Calculated properties

| Crystal | Space group | System | Theory | Remark | Lowest eigenvalue of the elastic dipole tensor in charge state +1, with the Fermi level at the VBM (positive for lattice expansion) [eV] | Middle eigenvalue of the elastic dipole tensor, charge state +1, EF at the valence band maximum (positive for lattice expansion) [eV] | Maximum principal elastic dipole, charge +1, EF − E_VBM = 0 (positive for expansion) [eV] |
|---|---|---|---|---|---|---|---|
| alpha-Al2O3 | R-3c | Tc on Al's site, in its lowest form at each charge | HSE06 | the supercell may bias an open shell's anisotropy; not checked against measurements | 8.6 | 8.6 | 15.9 |